Computed values

Formula; Symmetry; System; Theory; Remark; Result
NiSi; P63/mmc; -; DFT-LDA; doubtful: it includes the strain energy of another functional's geometry; energy relative to the Pnma structure 547.9 meV/atom
monoclinic Nb2NAsO; P2/m; at a pressure of 6 GPa; DFT (PBEsol); -; "lattice constant a 5.183 Å; lattice constant b 2.854 Å; lattice constant c 6.340 Å; density 5.596 g/cm³; mean distance to the nearest neighbour 2.157 Å; shortest distance from N to its first shell of neighbours 2.027 Å"